With r2SCAN on HSE06 geometries, we obtain for a complex of zirconium-site lanthanum and an oxygen-site vacancy in baddeleyite (zirconium(IV) oxide) (charge +2, spin 1/2, on the O site with 3 Zr at a mean 2.09 Å, about C1 symmetry, nucleus: Zr with 6 O at 1.98 to 2.15 Å, 2.15 Å from the atom with the most spin) (remark: the isotropic part is numerically unsure by about 3 MHz; the isotropic part lacks core polarization; in a test radical the isotropic part was over 25% off the all-electron value) an a_iso(⁹¹Zr) of 11.9 MHz.
With PBEsol on HSE06 geometries, we obtain for Si on Hf's site next to Si on Hf's site in HfZrO4 (space group Pc) (polar orthorhombic phase, Hf and Zr in alternate (001) planes, charge -1, spin 1/2, about C1 symmetry, nucleus: Zr with 8 O at 2.15 to 2.62 Å, with the most spin) (remark: hardly checked against measurements for such a metal; this charge is never the stable one; much of the isotropic part may be the PAW potential's error; the isotropic part is numerically unsure by about 3 MHz; the orbital term is left out, and may be large; the isotropic part lacks core polarization) an a_iso(⁹¹Zr) of 73.8 MHz.